Computed values

reaction Ru(tmm)(CO)3* + O* → Ru(tmm)(CO)2* + CO2* on Ru(0001) precovered with 5.0 O per nm², 1.59 nm² cell, tmm: trimethylenemethane by RPBE//rev-vdW-DF2 (remark: the clean surface's cell may differ in width; the clean surface's value is doubtful) -> transition-state energy relative to that on the clean surface, both referenced to the gas phase 1.37 eV
MoOF* dissociation to MoF* + O* on N/Mo(110) with 7.1 N atoms/nm², 1.12 nm² of surface per periodic cell by optB88-vdW//rev-vdW-DF2 (remark: the same calculation in rev-vdW-DF2 missed its lab check on clean surfaces' barriers; the barrier may be too high, as the path starts above the reactants' lowest state; the saddle has no imaginary mode on a rigid slab) -> transition-state energy relative to that on the clean surface, both referenced to the gas phase 0.28 eV